{"formula": "N at the Rh(111)/3C-SiC(111) coincidence interface with Si-terminated SiC", "case": "one solute per 0.75 nm² of interface, lattice-matched at 4:3 surface cells with a 30° twist, mismatch strain of 0.7% and 0.7% taken up by SiC", "xc": "DFT-r2SCAN", "remark": "not checked against measurements; an idealized interface, with no sites tried inside the SiC; the conductor would break within itself first; includes a transfer of charge that parted faces wouldn't have", "free-surface segregation energy (interstitial, bulk Rh reference, solute on the SiC fracture face, negative = binding) [eV]": -2.86}
{"formula": "H at the Σ5 (001) twist grain boundary in fcc Rh", "case": "one solute atom per 0.72 nm²", "xc": "DFT-r2SCAN", "remark": "not checked against measurements", "ΔE_seg,FS from interstitial bulk Rh, minimum-energy site on either fracture surface, negative if bound [eV]": -0.88}
{"formula": "O at the coincidence interface of Rh(111) with Ta-terminated WC-type TaN(0001)", "case": "one solute atom per 1.00 nm², matched at 16:13 surface cells, rotated by 13.9°, TaN strained by 1.5% and 1.5%", "xc": "DFT-r2SCAN", "remark": "not checked against measurements; an idealized interface, with no sites tried inside the TaN; the host has moments that may be an artifact; the conductor would break within itself first", "free-surface segregation energy (interstitial, bulk Rh reference, solute on the TaN fracture face, negative = binding) [eV]": -6.76}
{"formula": "hydrogen at the coincidence-lattice interface between Rh(111) and the N-terminated (000-1) face of wurtzite-structure AlN", "case": "one solute per 0.75 nm² of interface, lattice-matched at 4:3 surface cells with a 30° twist, mismatch strain of -0.1% and -0.1% taken up by AlN", "xc": "DFT-r2SCAN", "remark": "not checked against measurements; an idealized interface, with no sites tried inside the AlN; includes a transfer of charge that parted faces wouldn't have", "free-surface segregation energy (interstitial, bulk Rh reference, solute on the AlN fracture face, negative = binding) [eV]": -2.76}